Computed values

r²SCAN predicts that Sc<sub>2</sub>AgIn in Fm-3m has a Sc 3d partial density of states at the Fermi level per eV per Sc atom of 1.00, an Ag 4d partial density of states at the Fermi level per eV per Ag atom of 0.064, an In 5s partial density of states at the Fermi level per eV per In atom of 0.006 and an In 5p partial density of states at the Fermi level per eV per In atom of 0.088. r²SCAN gives NbFe2Pt8 in C2/m a Nb 4d partial density of states at the Fermi level per eV per Nb atom of 0.80, a Fe 3d partial density of states at the Fermi level per eV per Fe atom of 0.60 and a Pt 5d partial density of states at the Fermi level per eV per Pt atom of 0.52. r²SCAN gives ScAg<sub>2</sub>Zn<sub>6</sub> in Immm a Sc 3d partial density of states at the Fermi level per eV per Sc atom of 0.87, an Ag 4d partial density of states at the Fermi level per eV per Ag atom of 0.041 and a Zn 3d partial density of states at the Fermi level per eV per Zn atom of 0.006. r²SCAN predicts that BaNi<sub>6</sub>B<sub>4</sub> in P-3m1 has a Ba 5d partial density of states at the Fermi level per eV per Ba atom of 0.13, a Ni 3d partial density of states at the Fermi level per eV per Ni atom of 0.62 and a B 2p partial density of states at the Fermi level per eV per B atom of 0.33. r²SCAN predicts that CaIrGaAl in C2/m has a Ca 3d partial density of states at the Fermi level per eV per Ca atom of 0.32, an Ir 5d partial density of states at the Fermi level per eV per Ir atom of 0.42, a Ga 4s partial density of states at the Fermi level per eV per Ga atom of 0.048, a Ga 4p partial density of states at the Fermi level per eV per Ga atom of 0.44 and an Al 3p partial density of states at the Fermi level per eV per Al atom of 0.43. r²SCAN predicts that SrPtAuSn2 in P4/nmm has a Sr 4d partial density of states at the Fermi level per eV per Sr atom of 0.42, a Pt 5d partial density of states at the Fermi level per eV per Pt atom of 0.21, an Au 5d partial density of states at the Fermi level per eV per Au atom of 0.11, a Sn 5s partial density of states at the Fermi level per eV per Sn atom of 0.045 and a Sn 5p partial density of states at the Fermi level per eV per Sn atom of 0.47. r²SCAN predicts that Pt<sub>9</sub>CuGa<sub>2</sub> in P4/mmm has a Pt 5d partial density of states at the Fermi level per eV per Pt atom of 0.93, a Cu 3d partial density of states at the Fermi level per eV per Cu atom of 0.54, a Ga 4s partial density of states at the Fermi level per eV per Ga atom of 0.20 and a Ga 4p partial density of states at the Fermi level per eV per Ga atom of 0.13. r²SCAN predicts that La<sub>8</sub>RhSb<sub>2</sub> in C2/m has a La 5d partial density of states at the Fermi level per eV per La atom of 0.81, a La 4f partial density of states at the Fermi level per eV per La atom of 0.077, a Rh 4d partial density of states at the Fermi level per eV per Rh atom of 0.11, a Sb 5s partial density of states at the Fermi level per eV per Sb atom of 0.012 and a Sb 5p partial density of states at the Fermi level per eV per Sb atom of 0.095.